Calculated properties

Mg3Zn3S2Te3Se (Cm) | PET-MAD-S 1.6 (machine-learned potential) | isotropic shear modulus μ (Hill approximation) 20.76 GPa | VRH-averaged elastic modulus E 54.53 GPa | maximum phonon frequency at Γ (simulation cell) 331.0 1/cm | mixing enthalpy with respect to Cm Mg3Zn3S2Te4 and Cm Mg3Zn3S2Se4 16.54 meV/atom | polycrystalline Poisson's ratio ν (Hill average) 0.313 | aggregate compressional wave velocity V_P 4.277 km/s
PbGe2Cl6 (C2/m) | GGA-PBEsol | effective mass of electrons 0.51 m₀
AlB2-type chromium diboride | r2SCAN+rVV10 | net magnetic moment μ 0.67 Bohr magnetons per atom
CaAl2Te4 (I422) | GGA-PBEsol | formation energy per atom -0.74 eV atom⁻¹
B19 VPt (Pmma) | GGA-PBEsol | lowest zone-centre optic mode frequency (negative when imaginary) 94.86 1/cm
ordered TlOCl0.5I0.5 (Pmm2), (001) in-plane biaxial strain of +2.4% | rVV10 | volume per atom 24.7 Å^3/atom
ordered Cs0.5K1.5AuBi (Pm) | HSE | B_0 14 GPa
cubic double perovskite strontium aluminum niobate, +1% biaxial strain parallel to (110), zero out-of-plane strain | r²SCAN | ε_s 28.8 [experiment: unstrained Sr2AlNbO6 (Fm-3m): static permittivity 25 (ceramic, microwave frequency)]